Compound & Case & Method & Remark & Core-level C 1s binding energy (from the vacuum level of the adsorbate-free surface, calibrated to one measured line) [eV] \\
\hline
a-SiO$_2$ functionalized with OH at 4.1 groups/nm² & C atom (in C2H2; bonded to H and C, and to O of the surface) of reacted C2H2 (inserted into a surface Si-O bond), θ = 0.69 nm⁻² & PBEsol ΔSCF on r²SCAN+rVV10 geometries & its lab check passed, but had no case like this; one small patch, and a learned potential made the glass; the surface is metastable, as it has a lower form; other products may be lower & 292.47 \\